Simulation summary

r2SCAN gives a Ta3Ru gate on amorphous ZrO2 (remark: a learned potential made the glass; this method failed a lab check: effective work function on HfO₂) an effective work function of 4.00 eV. r2SCAN+rVV10 gives the InSb(100)/SrSe(100) interface, fit 2 a work of separation of 0.613 J/m², a shortest distance across of 2.87 Å and an interface dipole of 1.16 eV. r2SCAN+rVV10 gives the Zr3Al3C5(0001)/LaGa2(10-11) interface a work of separation of 2.25 J/m², a shortest distance across of 2.58 Å and a contact potential of -0.668 eV. r2SCAN+rVV10 with HSE06 band edges predicts that a CaO(100)/ZnO(10-10) junction has a valence offset (film less substrate) of 0.106 eV and a conduction offset (film less substrate) of 2.90 eV. r2SCAN+rVV10 gives the CaF2(110)/CdTe(110) interface a work of separation of 0.257 J/m², a shortest distance across of 2.26 Å and an interface dipole of -1.23 eV. r2SCAN+rVV10 with HSE06 band edges gives a hexagonal CdSe(11-20)/TaON(100) junction a valence offset (film less substrate) of 1.29 eV and a conduction offset (film less substrate) of -0.331 eV. r2SCAN+rVV10 predicts that Fd-3m Ge(110) on R-3m LiRhO2(10-14) has a work of separation of 1.77 J/m², a shortest distance across of 1.89 Å and an interface dipole of 0.405 eV. r2SCAN+rVV10 gives the BeS(110)/GaAs(110) interface a work of separation of 0.182 J/m², a shortest distance across of 3.56 Å and an interface dipole of -0.00765 eV. r2SCAN+rVV10 predicts that the AuZn(111)/Ag(111) interface has a work of separation of 2.13 J/m², a shortest distance across of 2.60 Å and a contact potential of -0.0513 eV. r2SCAN+rVV10 with HSE06 band edges gives a La2Zr2O7(110)/Ba3SiO5(112) junction a valence offset (film less substrate) of -1.11 eV and a conduction offset (film less substrate) of -0.501 eV. r2SCAN+rVV10 gives the interface between Cr(110) and Ta2O5(111) (remark: this method failed a lab check: a work of adhesion's change between two substrates) a work of separation of 1.86 J/m², a work of adhesion (at most twice the metal's surface energy) of 1.86 J/m² and a contact angle of 114 degrees. r2SCAN+rVV10 gives the interface between Ba(110) and Ta2C(01−12) a work of separation of 1.64 J/m², a work of adhesion (at most twice the metal's surface energy) of 0.798 J/m², a contact angle of 0 degrees and a spacing of 2.38 Å. r2SCAN+rVV10 predicts that the Cu2CdGeSe4(001)/Te(10-10) interface has a work of separation of 0.348 J/m², a shortest distance across of 2.59 Å and an interface dipole of 0.400 eV. r2SCAN+rVV10 predicts that the SrZn2As2(10-11)/Ge(110) interface, fit 3 has a work of separation of 0.707 J/m², a shortest distance across of 2.41 Å and an interface dipole of -1.24 eV. r2SCAN+rVV10 with HSE06 band edges gives Cu3Au(111) on CaWO4(001) (scheelite structure) an electron barrier of 1.55 eV. r2SCAN+rVV10 gives ML InSe supported on Au(100) a unrelaxed work of separation of 0.580 J/m², a spacing of 2.70 Å, a work function of the contact of 5.15 eV and a change of vacuum level on adding the sheet of -0.665 eV.